Computed values

Formula, Space group, Method, Remark, Formation energy [eV per atom]
CsBiN, C2/m, vdW-DF3-opt2, doubtful: it includes the strain energy of another functional's geometry, -0.31
Sn3Ge5S3Te5, "Pm, #6", r2SCAN+rVV10, -, -0.19
NbAu4Ag, "P4/mmm, #123", r2SCAN-L, doubtful: it includes the strain energy of another functional's geometry, -0.08
SnPt2STe4Se, "Cm, #8", r2SCAN+D3(BJ), -, -0.35
Sn6Se5, C2/m, r2SCAN-L, doubtful: it includes the strain energy of another functional's geometry, -0.28
PbCd2Sn2Te5, Cm, DFT (PBEsol), -, -0.29
In3BiSb2S6, "Cm, #8", vdW-DF2, -, -0.48
Ca5Pb3, "P6_3/mcm, #193", vdW-DF3-opt2, doubtful: it includes the strain energy of another functional's geometry, -0.58
ThNiPb, "F-43m, #216", hybrid DFT (HSE06), doubtful: it includes the strain energy of another functional's geometry, -0.65
Ge4SeTe2S, "Cm, #8", DFT (LDA), doubtful: it includes the strain energy of another functional's geometry, -0.18
Rb3Tl3Cl2Br4, "Cm, #8", DFT (r2SCAN), -, -1.61
MgCuAs, P63mc, DFT (LDA), doubtful: it includes the strain energy of another functional's geometry, -0.34
Ti6Fe2Co3Ir, I4mm, DFT (r2SCAN), doubtful, -0.48
HfTi5Zr2O2, "I4/mmm, #139", MACE-MPA-0 (machine-learned potential), -, -1.06
InGaSSe, "R3m, #160", r2SCAN+D3(BJ), -, -0.70
Pd7Pb8, "P2/m, #10", DFT (PBEsol), -, -0.23
Au2GaTe3, Cc, PET-OMAD-S (machine-learned potential), -, -0.07
CdHg4SeTe4, "Imm2, #44", DFT (PBEsol), -, -0.20
YLuGe2O7, C2, DFT (r2SCAN), -, -2.86
In3Ga2Te5, C2/m, hybrid DFT (HSE06), -, -0.30
Ag4In, "R-3m, #166", DFT (LDA), doubtful: it includes the strain energy of another functional's geometry, 0.06
Fe2PdMn3Ni9, "Imm2, #44", PET-OMat-S (machine-learned potential), -, -0.04
ZrPt6Zn5, Cmmm, r2SCAN+SOC, doubtful: it includes the strain energy of another functional's geometry, -0.69
MgPb2I6, "C2/m, #12", r2SCAN+rVV10+SOC, doubtful: it includes the strain energy of another functional's geometry, -1.09
MgAl2GeO6, "C2/c, #15", DFT (LDA), doubtful: it includes the strain energy of another functional's geometry, -2.84
Zr4Au4Al3Ga, "P-43m, #215", DFT (PBEsol), -, -0.59
LuCrO4, "I4_1/amd, #141", hybrid DFT (HSE06), doubtful: it includes the strain energy of another functional's geometry, -2.54
Y2CN2O2, "P-3m1, #164", hybrid DFT (HSE06), -, -2.29
GaAl4N5, I-4, rSCAN, doubtful: it includes the strain energy of another functional's geometry, -1.49
TaCo2Ni, "R-3m, #166", hybrid DFT (HSE06), doubtful: it includes the strain energy of another functional's geometry, 0.07
CoPd3PtNi4, Fmm2, PET-OMat-S (machine-learned potential), -, 0.01
Sc2TaB2, "C2/c, #15", r2SCAN+D3(BJ)-ATM, -, -0.27